Simulation summary

Compound; Space group; Case; Method; Remark; Result
gas-phase ion-pair formation e⁻ + ZnCl2(thf) → ZnCl2⁻ + THF⁺ + e⁻; -; thf: tetrahydrofuran; r2SCAN-D4//ωB97X-D3(BJ); not checked against measurements; 0 K thermochemical limit for the reaction 8.51 eV
amorphous InGaZnO4; -; "O atom (bonded to 2 In and 1 Ga; 3.97 Å from the defect) at interstitial H (charge -1; as H on metal; nearest metals Zn at 1.7 Å, In at 1.8 Å, Zn at 2.8 Å, In at 2.8 Å and Ga at 2.9 Å)"; r2SCAN; "such values missed their lab check; a learned potential made the glass; usually not the lowest form at this charge"; "¹⁷O C_Q 5.80 MHz; ηQ 0.34"
gaseous Fe(hfac)2; -; hfac: hexafluoroacetylacetonato; PBE0-D3(BJ); -; "Fe-L bond length (L bound through O) 1.951 Å; IAO atomic charge at the Fe center 1.43 e; Q_Bader of the central Fe 1.54 e"
gaseous HfCl(NMe2); -; name: chloro(dimethylamido)hafnium; B2GP-PLYP-D3(BJ)//ωB97X-D3(BJ); not checked against measurements; first VDE of the corresponding monoanion 0.76 eV
the aqueous cleavage of the Si-H bond of Si(GeH3)2F-H (a cluster model of SiGe) by OH⁻; -; 3 further explicit waters, etchant at 1 mol/L, associative path; PBE0-D3(BJ)/SMD//B3LYP-D4; this method missed its lab check; "Gibbs free energy of activation ΔG‡ at 25 °C for the greatest climb from the reactants or any previously reached minimum 50.4 kJ/mol; common logarithm of the transition-state theory (TST) rate per bond per second in 1 molar etchant at 25 °C 4.0"
aqueous [TiOF(H2O)4]⁺; -; distorted octahedral, singlet; B3LYP-D4/C-PCM with no outer waters; -; highest normal-mode frequency (harmonic) 3839 cm⁻¹
Ta (tantalum); Im-3m, cubic; manganese on a lattice site (Mn_Ta); PBEsol; this method missed its lab check; "Ω_rel -7.3 Å^3; biaxial strain coefficient of the formation energy, (110) plane, tensile strain positive 90 meV/%; formation energy change per unit tensile strain under [100] uniaxial stress 25 meV/%"
a-Al2O3/a-In3GaZn2O8 interface with a nearby oxygen vacancy; -; 2.6 Å into the amorphous In3GaZn2O8 from interface 1, total charge +1, reaction: H in the O vacancy → the vacancy + H on a nearby anion; HISS; "one path at one site in one model; an end point may not be fully relaxed; the products have a lower arrangement; not checked against measurements"; reaction energy (negative = exothermic) 0.10 eV
Mo–Au pair (neutral atoms, isolated); -; lowest electronic state found, the interaction energy over the bare nuclei's repulsion; scalar-relativistic r2SCAN; not checked against measurements; "interatomic screening function at 0.8 Å separation 0.0118; interatomic screening function at 0.9 Å separation 0.00795; interatomic screening function at 1 Å separation 0.00541; interatomic screening function at 1.1 Å separation 0.00371; interatomic screening function at 1.2 Å separation 0.00257; interatomic screening function at 1.3 Å separation 0.00178"
adsorbed oxygen atom on a rhodium (211) surface already carrying 1.7 cyclopentadienyl ligands per square nanometer; -; 1.78 nm² cell; rev-vdW-DF2; "this method missed its lab check on clean surfaces; the search may have missed a lower arrangement of the layer"; reaction energy of formation from gaseous H2O and gaseous H2 0.02 eV
gaseous Mo(OiPr)4; -; -; PBE0-D3(BJ); a ground state's spin is unsure; "magnitude of the dipole moment 1.07 D; HOMO eigenvalue -4.99 eV; calculated ε_LUMO − ε_HOMO 4.12 eV; zero-point vibrational energy (ZPVE) 1028.8 kJ/mol; molar entropy under standard conditions of pressure, 298 K 702 J/(mol K); harmonic wavenumber of the strongest infrared band 991 cm⁻¹"
Si(100)-(2×1), with one F on each dimer atom; -; "etch step (*Si)2GeF2 + HF(g) → (*Si)GeF3 + *SiH (HF breaking the Ge-Si back bond; once the site has reacted with 1 F2; Ge in place of the reacting Si atom), 1.18 nm² cell"; rev-vdW-DF2//r2SCAN+rVV10; not checked against measurements; "adsorption energy before reaction (negative if bound) -0.29 eV; ΔE from the separated reactants to the product -0.17 eV"
the reaction CH2CCHC* → CH2C* + CHC* on Si-terminated PtSi(011) (axes b < a < c); -; -; r2SCAN+rVV10//rev-vdW-DF2; "not checked against measurements; the surface itself rearranges"; ΔEr (each adsorbed species calculated separately) 0.91 eV
gas-phase reaction ZrCl2(NH2)⁻ → ZrCl2⁻ + NH2; -; -; ωB97M-V//ωB97X-D3(BJ); not checked against measurements; 0 K dissociation energy 3.93 eV
gaseous AsMe2(iPr); -; name: isopropyldimethylarsine; CCSD(T)//ωB97X-D3(BJ); -; "IP_vert 8.48 eV; adiabatic ionisation potential (AIP) 7.85 eV"
TiO2 crystallized in the anatase phase; -; (112) film at 0% biaxial strain, space group I41/amd, the ideal anatase cell's axes a ≤ b; LDA; the same calculation in PBEsol on the r2SCAN+rVV10 structure missed its lab check; "optical dielectric constant ε_opt (E ∥ a) 6.90; relative permittivity at optical frequencies for E ∥ b 6.90; clamped-ion dielectric constant in the c direction 6.29"
skutterudite iridium triphosphide; Im-3, cubic; -; RPBE//rev-vdW-DF2; not checked against measurements; "harmonic Gibbs free energy of formation at 200 °C from solid Ir and black phosphorus -0.630 eV/atom; harmonic Gibbs free energy of formation at 300 °C from solid Ir and black phosphorus -0.623 eV/atom; harmonic Gibbs free energy of formation at 400 °C from solid Ir and black phosphorus -0.615 eV/atom"
monoclinic (P21/c) ZrO2 with Ba on 3.12% of the cation sites and Ta on 6.25% of the cation sites; -; stress-free, one quasi-random Zr29Ta2BaO64 cell; r2SCAN+rVV10; -; "Bader charge of Ta (average) 3.04 e; Bader charge of Zr (average) 2.68 e; Bader charge of Ba (average) 1.54 e; Bader charge of O (average) -1.33 e"
amorphous In-Zn oxide (In:Zn = 1:2); -; "In atom (bonded to 4 O; to 6 O without the defect; 2.64 Å from the defect) at an O vacancy holding two H (charge 0; as two H on metals; the missing O was bonded to 4 In; nearest metals In at 2.3 Å, In at 2.6 Å, In at 2.6 Å, In at 2.8 Å and Zn at 3.0 Å)"; r2SCAN; "not checked against measurements; a learned potential made the glass; with the core hole its sign may differ"; "initial-state In 1s core-level shift (CLS) from the mean In binding energy in the defect-free film 0.29 eV; initial-state In 1s core-level shift (CLS) from the same atom's binding energy in the pristine structure 0.26 eV"
gaseous Nb(NMe2)2⁻; -; triplet, anion of: bis(dimethylamido)niobium; ωB97X-D3(BJ); -; "net atomic charge of niobium in the Hirshfeld scheme -0.14 e; Hirshfeld charge on each NMe2 ligand -0.43 e; Hirshfeld atomic spin population of niobium 1.96; Hirshfeld spin on each dimethylamide ligand 0.02"
RuAl (ruthenium aluminide); Pm-3m, cubic; slip by 1/2[1-11] on the (110) plane, under 3% compressive strain along the plane's normal, counting the work against that constant stress; LDA on r2SCAN geometries; not checked against measurements; unstable stacking energy, atoms relaxed laterally as well as along the fault normal 1232 mJ/m²
O3≡Si• dangling bond near the SiO2/Si0.75Ge0.25(001) interface, with the Si0.75Ge0.25 pseudomorphically strained to Si; -; 3.6 Å into the amorphous SiO2 from interface 2, total charge 0, reaction: Si• + HF → Si-F + H; HSE06 + transition-state theory with a kT/h prefactor; "one path at one site in one model; the released atom ends up bonded, not free; not checked against measurements"; "order of magnitude, log10(k/s⁻¹), of the forward rate with zero-point vibrational energy correction at 125 °C 1.4; order of magnitude, log10(k/s⁻¹), of the forward rate with zero-point vibrational energy correction at 400 °C 6.3"
clean AlN(10-10) slab; -; O atom (bonded to Mo, and to Al of the surface) of intact adsorbed MoO2Cl2, coverage 1.08 per nm²; r2SCAN ΔSCF on r2SCAN+rVV10 geometries; "its lab check passed, but had no case like this; partly dissociated, with a bond stretched by over 18%; at best metastable, as a reacted form is lower; less sure, as electrons probably drifted into a level that the hole pulls down"; O 1s XPS peak position on a binding-energy scale zeroed at the adsorbate-free surface's vacuum level and calibrated with one measured line 536.23 eV
bare Mo(110) surface; -; "reaction [C5H7O2]* + Mo(MeCp)(CO)2(NO) → [C5H7O2]Mo(MeCp)(CO)(NO)* + CO (Mo(MeCp)(CO)2(NO) = dicarbonyl(methylcyclopentadienyl)(nitrosyl)molybdenum) at a full inhibitor layer of acetylacetone (enol) (bound by Hacac → C5H7O2* + ½ H2; 3.3 per nm²), 1.54 nm² cell, gas at 10 Pa"; transition-state theory on r2SCAN+rVV10; "not checked against measurements; an unconfirmed saddle; with estimated vibrations"; "log10 of the first-order pre-exponential factor for reaction of the adsorbed species in s⁻¹ at 250 °C 9.6; log k (base 10, k in s⁻¹) for the surface reaction from the adsorbed state at 250 °C -14.7"
4H-silicon carbide; -; nitrogen-silicon pair (N_i–Si_C), 4H polytype, charge +1, on the C site with 4 Si at 1.88 to 1.90 Å; r2SCAN; "such values missed their lab check; the frozen core may make Si's shifts 10 to 20% too large"; "Si 2p binding energy shift relative to defect-free bulk in the initial-state approximation (single atom 0.8 Å from the defect centre) -0.27 eV; Si 2p binding energy shift relative to defect-free bulk in the initial-state approximation (single atom 1.8 Å from the defect centre) 0.77 eV; Si 2p binding energy shift from the defect-free crystal in the initial-state approximation, for one atom 2.3 Å from the defect centre (lower value of 2 site types at this distance) 0.04 eV; initial-state chemical shift of the silicon 2p binding energy, referenced to the perfect lattice, for the atom with the higher value of 2 distinct kinds lying 2.3 Å from the centre of the defect 0.36 eV; Si 2p binding energy shift relative to defect-free bulk in the initial-state approximation (single atom 2.5 Å from the defect centre) -0.24 eV; Si 2p binding energy shift relative to defect-free bulk in the initial-state approximation (single atom 3.3 Å from the defect centre) 0.56 eV"
a-In-Zn-O (cation ratio In:Zn = 1:3); -; "In atom (bonded to 6 O; to 4 O without the defect; 3.99 Å from the defect) at interstitial H (charge -1; as H on metal; nearest metals Zn at 1.7 Å, Zn at 1.7 Å, Zn at 2.6 Å, Zn at 2.6 Å and Zn at 2.7 Å)"; LAK on r2SCAN geometries; "such values missed their lab check, which had only other elements; a learned potential made the glass; usually not the lowest form at this charge; the sign means little, as η is near 1"; ¹¹⁵In NQCC (C_Q) -182 MHz
NH2-terminated α-cristobalite SiO2(101) (4.9 NH2/nm²); -; "band of the scissor of NH2 bonded to Si (the lower in wavenumber of 2 such; 4 modes per cell), 1.6 nm² cell"; rev-vdW-DF2; "such values missed their lab check in r2SCAN+rVV10; one of several forms of this termination"; intensity-weighted mean harmonic frequency 1520 cm⁻¹
β-Si3N4(0001) with surface densities of 6.0 nm⁻² for NH2 and 6.0 nm⁻² for NH; -; band of the antisymmetric N-H stretch of weakly hydrogen-bonded NH2 bonded to Si (3 modes per cell) at the reacting site after the step N-H* + SiMe3(NMe2) → N-SiMe2(NMe2)* + CH4, 1.5 nm² cell; r2SCAN+rVV10; "not checked against measurements; the product may have lower forms"; IIR per cell (E ⊥ surface) 14 km/mol
short-circuited Cu(001)/Hf0.5Zr0.5O2(001)/Cu(001) capacitor with the film in the ferroelectric Pca2_1 phase; -; 8 cation planes thick, ordered alloy, fcc Cu strained to fit the film, abrupt single-domain model, polarization counted from cubic fluorite, planes counted from the interface that the polarization points away from; r2SCAN+rVV10; not checked against measurements; "DOS at the Fermi level in cation layer 1 0.054 per eV per cation; DOS at the Fermi level in cation layer 2 0.0036 per eV per cation; DOS at the Fermi level in cation layer 3 0.00024 per eV per cation; DOS at the Fermi level in cation layer 4 2.8e-05 per eV per cation; DOS at the Fermi level in cation layer 5 5.4e-05 per eV per cation; DOS at the Fermi level in cation layer 6 0.00079 per eV per cation"
Al3Sc (scandium trialuminide); Pm-3m, cubic; argon trapped by the scandium vacancy; RPBE on rescaled r2SCAN geometries; "not checked against measurements; the small cell strains the interstitial, raising its energy"; "log10 of the vacancy-to-host-atom ratio at which half of the argon is trapped at 100 °C -49.5; log10 of the vacancy-to-host-atom ratio at which half of the argon is trapped at 400 °C -27.1; log10 of the vacancy-to-host-atom ratio at which half of the argon is trapped at 800 °C -16.7"
F-terminated m-HfO2(-111) (18.3 F nm⁻²); -; ligand transfer F* + HCl → Cl* + HF, which hands Cl to a top Hf atom (originally bonded to 5 F and 3 O), 1.31 nm² cell; r2SCAN+rVV10; "this method missed its lab check on barriers; no saddle was found; the ligand ends on another atom; the starting site has a lower form; the surface is metastable, as it has a lower form"; activation energy from the adsorbed state 0.86 eV
amorphous In-Ga-Zn-O (In:Ga:Zn = 2:1:1); -; "O atom (bonded to 2 In and 2 Zn; 3.83 Å from the defect) at interstitial H (charge +1; as a hydroxyl; nearest metals Zn at 2.5 Å, In at 2.5 Å, In at 2.6 Å, Ga at 2.7 Å and In at 3.1 Å)"; LAK on r2SCAN geometries; "such values missed their lab check; a learned potential made the glass"; ¹⁷O C_Q 1.54 MHz